[HSEsol] ReNbB2 (Amm2): calculated band gap = 0.00 eV
[M05-2X] cubic BAs (F-43m), +5.4% shear strain between [110] and [001]: calculated band gap = 3.58 eV [expt.: unstrained BAs (zincblende, F-43m): band gap = 1.82 eV]